MACE-MPA-0 (machine-learned potential) predicts that Ni<sub>2</sub>GeSi [Pmn2<sub>1</sub>] has a compression modulus of 148 GPa.
PBE+D3(BJ) predicts that Cd<sub>3</sub>ZnCl<sub>8</sub> [C2/m] has an electron effective mass m* of 0.38 m₀.
RPBE+D3 predicts that Hg<sub>4</sub>SeS<sub>3</sub> [P-43m] has an excess enthalpy over a mechanical mixture of F-43m HgS and F-43m HgSe of 3.601 meV atom⁻¹.
DFT-PBE gives Sn<sub>In</sub> (next to 4 Au, 2 Hf, 4 In and 2 Zr) in HfZr<sub>3</sub>Au<sub>6</sub>In<sub>6</sub> [I-42m] (dopant: Sn, 16.7%) a density of states N(E) averaged over approximately E<sub>F</sub> ± 0.4 eV of 0.578 states/eV per atom.
DFT-PBEsol predicts that an InGaPSb(11-20) slab [P3m1] (6.3 Å thick layer) has an average nearest-neighbor distance ⟨d<sub>NN</sub>⟩ of 2.456 angstrom, a vertical distance between the film's topmost and bottommost nuclei of 4.854 angstrom and a smallest interatomic separation of 2.301 angstrom.
DFT (r2SCAN) predicts that NaLiTaNbO6 [R3] has an electron effective mass m* of 1.25 m₀.
revPBE+D3(BJ) predicts that a GaSe(10-10) slab [P6<sub>3</sub>/mmc] (6.5 Å thick layer) has a density of states N(E) averaged over approximately E<sub>F</sub> ± 0.2 eV of 0.386 states/eV per atom.
DFT-PBEsol gives In<sub>Al</sub> in Ti<sub>3</sub>Nb<sub>3</sub>Al<sub>2</sub>C<sub>4</sub> [P-3m1] (dopant: In, 16.7%) an a-axis length of 3.084 angstrom, a unit cell dimension c of 18.87 angstrom, a doped-site bond distance d<sub>avg</sub>, averaged over the 12 nearest neighbours of 3.007 angstrom and a per-atom volume change ΔV/V<sub>0</sub> of 0.867 %.
PBE+D3(BJ) gives a sheet of 2H-VS2 [P63/mmc] (1 layer) an average nearest-neighbor distance ⟨d<sub>NN</sub>⟩ of 2.356 angstrom, a geometric thickness (center to center of the outermost atoms) of 2.997 angstrom and an a-axis length of 3.148 angstrom.
DFT (LDA) gives the (110) surface of Na3Cl2Br [I4/mmm] (11.4 Å film) a valence band maximum below the vacuum level of 6.83 eV.
DFT-PBEsol gives a Ge(311) slab (H-passivated thin film, t = 7.0 Å) an electron affinity of 3.44 eV.
DFT-PBE gives a fcc In(001) slab (7.2 Å thick layer) a density of states N(E) averaged over approximately E<sub>F</sub> ± 0.2 eV of 0.552 states/eV per atom.